Simulation summary

Crystal; Symmetry; Case; Theory; Remark; Result
InGaZnO4; P2/m; Re_Ga center, ordered cation arrangement, net magnetization 1 μB (q = +3), 2 μB (q = +2); r2SCAN; such energies were too low in their lab check; "classical (Franck-Condon) emission energy for radiative electron capture at charge +3 0.44 eV; vertical hole photoionization energy of the defect in charge state +3 1.35 eV"
zinc-blende GaAs; F-43m; (N_As–v_As) defect complex, lowest-energy configuration for each charge state; r2SCAN; -; "lowest eigenvalue of the elastic dipole tensor in charge state +3, with the Fermi level at the VBM (positive for lattice expansion) -4.3 eV; elastic dipole tensor, middle principal component, q = +3, E_F at VBM, positive if the defect expands the lattice -3.0 eV; highest elastic dipole principal value for the defect with charge +3, Fermi level at the top of the valence band (expansion positive) 2.2 eV"
12.5% Ce-substituted polar orthorhombic HfO2 (Pca21) with layer-by-layer dopant filling of adjacent cation planes normal to b; -; Hf28Ce4O64 cell relaxed to zero stress, spatially uniform P reversal passing through the tetragonal configuration; r²SCAN+rVV10; "this method missed its lab check; real films switch at far lower fields"; "ideal coercive field from the steepest point of the switching energy profile, forward 14.3 MV/cm; homogeneous-switching coercive field from the path's steepest slope, backward 14.3 MV/cm"
wurtzite AlN; P63mc; interstitial Cl, charge +1, no free-carrier scattering, 1e20 defects/cm³, averaged over directions; r²SCAN + T-matrix and Boltzmann transport; "this method missed its lab check on dopants that give free carriers; the defect's scattering is probably a little low"; "κ_ph at 300 K for a 20 nm phonon-boundary scattering length 26.3 W/(m·K); κ_ph at 300 K for a 100 nm phonon-boundary scattering length 50.7 W/(m·K); κ_ph at 300 K for a 1000 nm phonon-boundary scattering length 82.2 W/(m·K)"
a-In2O3; -; O atom (bonded to 4 In at 2.12 to 2.57 Å), quenched structure 4, no defects; HSE06 on r²SCAN geometries; "such values missed their lab check; a learned potential made the glass"; ¹⁷O NMR quadrupolar coupling parameter C_Q 2.33 MHz
a-InGaZnO (In:Ga:Zn = 2:2:1); -; O atom (bonded to 2 In and 1 Ga at 1.86 to 2.16 Å), quenched structure 5, no defects; LAK on r²SCAN geometries; "such values missed their lab check; a learned potential made the glass"; ¹⁷O NMR quadrupolar coupling parameter C_Q 4.79 MHz
gas-phase EI fragmentation pathway MnH(CO)4 + e⁻ → Mn(CO)4 + H⁺ + 2e⁻; -; -; ωB97M-V//ωB97X-D3(BJ); "not checked against measurements; a ground state's spin is unsure"; 0 K thermochemical threshold energy 16.34 eV
missing oxygen atom in amorphous In-Ga-Zn oxide with In, Ga and Zn in the atomic ratio 3:2:1; -; number of atoms: 174, sample index: 4; HSE06 (relaxed in HSE06); "a learned potential made the glass; not checked against measurements; the RPA puts such levels lower in energy"; (+2/0) charge transition level below the conduction band minimum, between the most stable site of each charge state -0.41 eV
RuTi; Pm-3m; H trapped at a vacancy of Ti, H next to 2 Ru and 2 Ti, including the vacancy's formation, H taken from H2 gas, removed Ti referred to the pure element; r²SCAN+rVV10 on rescaled r²SCAN geometries; "not checked against measurements; it has a very soft mode at the vacancy, so its vibrations are rough"; dissolution energy with r2SCAN zero-point correction 3.56 eV
the reaction Ru(CH3)(CO)* → Ru(CH3)* + CO* on Ru(0001); -; -; optB88-vdW//rev-vdW-DF2; the same calculation in rev-vdW-DF2 missed its lab check; E_a from the adsorbed reactant 0.31 eV
N vacancy close to the Si(001)/Si4O5N2 interface; -; a-Si4O5N2, 0.4 Å from interface 1, 3-Si-bonded site, E_F at Si VBM, chemical potential from the N2 molecule; HISS; "one site in one model; the defect moves or rebonds away from this site; not checked against measurements"; E^f (q = +1) 3.06 eV
amorphous SiO2 with 4.1 OH per nm²; -; "reaction O-H* + Mo(cht)(CO)3 → O-Mo(CO)3(cht·H)* (Mo(cht)(CO)3 = tricarbonyl(cycloheptatriene)molybdenum) at a full inhibitor layer of bis(dimethylamino)dimethylsilane (bound by SiMe2(NMe2)2 + H* → SiC4H12N* + C2H7N; 2.1 per nm²), 1.45 nm² cell, gas at 10 Pa"; transition-state theory on optB88-vdW//r²SCAN+rVV10; "not checked against measurements; one patch of a glass that a learned potential made; the product can fall back, so it assumes a further step that takes 1 s; the slab has a lower form; with estimated vibrations"; "log10 of the net rate per site in s⁻¹ at 150 °C, ignoring competing reactions -15.6; log10 of the net rate per site in s⁻¹ at 250 °C, ignoring competing reactions -15.4; log10 of the net rate per site in s⁻¹ at 350 °C, ignoring competing reactions -15.2"
MgAl2O4 (amorphous); -; reaction Mg-O + H2O → Mg-OH + H-O of one molecule with one Mg-O bond, averaged over 3 representative bonds; rev-vdW-DF2 on r²SCAN+rVV10 geometries; "barely checked against measurements; a learned potential made the glass; probably about 0.2 eV too low, to judge by coupled cluster on molecules; the search is unsure in glasses with a metal; at some sites the attacked bond doesn't fully break"; transition-state energy relative to the gas-phase molecule and pristine glass 1.38 eV
gas-phase reaction GaCl2(NMe2) → GaHCl2 + MeN=CH2; -; -; ωB97M(2)//PBE0-D3(BJ); not checked against measurements; reaction enthalpy at 298 K 134.4 kJ mol⁻¹
the reaction CCHCHC* → CHCHC* + C* on Mo/Si-terminated tetragonal MoSi2(110); -; -; rev-vdW-DF2; "the surface itself rearranges; a much lower path may exist"; "d_TS(C–C) of the breaking bond 1.96 Å; ν_imag of the transition state (magnitude, slab frozen) 325 cm⁻¹; net adsorbate charge at the transition state from Bader analysis -4.04 e; zero-point vibrational energy correction to the forward reaction barrier -0.10 eV"
hydroxylated m-HfO2(-111) with terminal and bridging OH coverages of 2.3 and 2.3 nm⁻²; -; "C atom (in C3H7Cl2Si; bonded to 3 H and C) of the adsorbed product of the step O-H* + Si(nPr)Cl3 → O-Si(nPr)Cl2* + HCl, adsorbed at a surface density of 0.76 × 10¹⁴ per cm²"; r²SCAN+rVV10; the product may have lower forms; "d(C–H) 1.09 Å; bond length d(C-C) 1.53 Å; z − z(top heavy atom of the adsorbate-free surface) 4.4 Å"
gas-phase reaction Mg(hmds)2 → Mg(hmds) + hmds; -; hmds: bis(trimethylsilyl)amido; a collision-limit estimate on r²SCAN-D4//PBE0-D3(BJ); not checked against measurements; "upper-bound log10 k(p→∞) at 200 °C, with k in s⁻¹ -23.4; upper-bound log10 k(p→∞) at 300 °C, with k in s⁻¹ -15.8; upper-bound log10 k(p→∞) at 400 °C, with k in s⁻¹ -10.5"
Mo(110) with adsorbed MoOI; -; -; rev-vdW-DF2; -; "shortest Mo_ads–Mo_surf distance 2.42 Å; d_min(I–Mo), adsorbate I to surface Mo 2.89 Å; d_min(O–Mo), adsorbate O to surface Mo 2.09 Å; d_Mo–I of the adsorbed species 2.91 Å; d_Mo–O of the adsorbed species 2.12 Å"
atomic Cl adsorbed on Sc/Si-terminated ScSi(010) (axes c < a < b); -; -; optB88-vdW//rev-vdW-DF2; "the same calculation in rev-vdW-DF2 missed its lab check; the program warned about an electronic state"; "adsorption energy (negative values indicate binding) -4.87 eV; ΔE_form (ref. HCl(g) and H2(g)) -2.67 eV"
Ruddlesden-Popper Ba3Sn2O7; -; stress-free, space group I4/mmm, the ideal Ruddlesden-Popper cell's axes a ≤ b, single domain at 0 K and fixed strain; LDA; not checked against measurements; "secant permittivity along b between ±1 MV/cm 20.4; b-axis polarization induced by an electric field of 1 MV/cm 1.72 μC/cm²; energy-storage density W at E = 1 MV/cm (E ∥ b) 0.86 J/cm³"
amorphous In-Ga oxide (In:Ga = 3:1); -; "O atom (bonded to 3 In and 1 Ga; 1.64 Å from the defect) at an O vacancy (charge +2; the missing O was bonded to 4 In and 1 Ga; nearest metals Ga at 2.2 Å, In at 2.2 Å, In at 2.4 Å, In at 2.5 Å and In at 2.6 Å)"; LAK on r²SCAN geometries; "such values missed their lab check; a learned potential made the glass; includes a lasting rearrangement of the glass"; ¹⁷O NMR quadrupolar coupling parameter C_Q 2.21 MHz
GaN (wurtzite), Sc content 16.7% of cation sites; -; 0 GPa, Ga40Sc8N48 quasirandom supercell, single configuration; r²SCAN+rVV10; not checked against measurements; electromechanical coupling factor kt² 4.3 %
WSi2; I4/mmm; randomly placed interstitial C atoms, 5.8 per 100 lattice sites; r²SCAN on PBEsol geometries; the interstitials may not be on their most stable site; "approx. W share of PDOS(E_F) 78 %; approx. Si share of PDOS(E_F) 18 %; approx. C share of PDOS(E_F) 4 %"
the gas-phase dissociative electron attachment e⁻ + VOBr2 → VBr2 + O⁻; -; -; CCSD(T)//ωB97X-D3(BJ); "not checked against measurements; some of this molecule's thresholds have a large triples correction"; 0 K thermochemical threshold energy 4.68 eV
amorphous Al2O3 with 7.2 OH/nm²; -; "reaction C8H17S* + H* → OctSH at a full inhibitor layer of 1-octanethiol (bound by OctSH + OH* → C8H17S* + H2O; 4.5 per nm²), A = 1.11 nm² per cell"; transition-state theory on ωB97M-V//r²SCAN+rVV10; "r2SCAN+rVV10 missed its lab check on layers' densities and losses; one patch of a glass that a learned potential made; the saddle may be that of another motion; the slab has a lower form"; "Arrhenius activation energy in the forward direction at 250 °C 1.13 eV; lg(k_forward/s⁻¹) at 250 °C 2.8; log10 of the reverse rate constant in s⁻¹ at 250 °C 8.8"
4H-SiC(0001), with one OH on each top Si atom; -; "Mo atom (in ClMoO2; bonded to 2 O and Cl, and to 3 O of the surface) of the adsorbed product of the step O-H* + MoO2Cl2 → O-MoO2Cl* + HCl, coverage 1.02 per nm²"; PBEsol ΔSCF on r²SCAN+rVV10 geometries; "its lab check passed, but had no case like this; an idealized termination; its calibration, in a metal, may not carry over; the product may have lower forms; less sure, as electrons probably drifted into a level that the hole pulls down; functionals disagree widely; less sure for a transition metal in a compound"; BE(Mo 3d5/2) relative to E_vac of the surface prior to adsorption (single-line experimental calibration) 236.52 eV
isolated neutral N–Mo diatomic system; -; for the lowest state found, signed by the polarity of the molybdenum end; scalar-relativistic r²SCAN; -; "electric dipole moment μ(r = 0.15 Å) -1.09 D; electric dipole moment μ(r = 0.2 Å) 0.07 D; electric dipole moment μ(r = 0.25 Å) 0.53 D; electric dipole moment μ(r = 0.3 Å) 0.81 D; electric dipole moment μ(r = 0.35 Å) 1.02 D; electric dipole moment μ(r = 0.4 Å) 0.86 D"
substitutional N on the O site plus added F near the a-SiO2/a-InGaZnO4 heterointerface (interface model 2); -; within non-crystalline InGaZnO4, 1.5 Å from interface no. 1; TASK; "one site in one model; one charge is only metastable; the glass itself may hold the carrier; includes a wider rearrangement of the stack; an unsure charge correction; the same calculation in HSE06 missed its lab check"; (+3/+2) charge transition level above the VBM of amorphous InGaZnO4 -0.29 eV
bare TiN(100); -; "Cl atom (bonded to Mo, and to Ti of the surface; one of 4 alike) of intact adsorbed MoCl5, coverage 0.86 per nm²"; r²SCAN on r²SCAN+rVV10 geometries; may be in another magnetic state; "net Bader charge of the chlorine atom in the ground state -0.62 e; Bader charge on core-ionised Cl, counting the hole's positive charge -0.04 e; adsorbate's uptake of Bader electrons in response to core ionisation (overstates the charge transfer) 0.70"
the gas-phase dissociation YCl2Br⁺ → YCl2⁺ + Br; -; -; ωB97M-V//ωB97X-D3(BJ); not checked against measurements; dissociation energy D_0 1.01 eV
amorphous SiO2 on (-201) β-Ga2O3; -; "Si atom (bonded to 4 O at 1.59 to 1.66 Å; 0.4 Å into the amorphous SiO2 from the interface) in a stack"; PBEsol ΔSCF on HSE06 geometries; "atoms' shifts narrowly missed their lab check; one small model of the interface; the frozen core made Si's shifts 12% too large in test molecules"; "Si 2p CLS vs. mean BE inside a-SiO2 -0.48 eV; initial-state shift ΔE_B of the Si 2p level relative to its mean in the interior of the amorphous SiO2 -0.16 eV; ΔBE(Si 2p) from final-state screening (vs. a-SiO2 interior average) -0.32 eV"
Si; Fd-3m; recoiling Si atom, bonded to 4 Si, 144-atom cell at 0 K, kicked along [0.83 -0.98 -1], 5° from pointing at a bonded neighbour, on a line that passes 0.2 Å from the Si atom 2.4 Å ahead; r²SCAN molecular dynamics; "not checked against measurements; may be too low, as the damage wasn't relaxed"; "displacement threshold energy E_d for creating a stable defect of any kind 13.7 eV; E_d (Frenkel defect, not necessarily of the primary knock-on atom) 13.7 eV"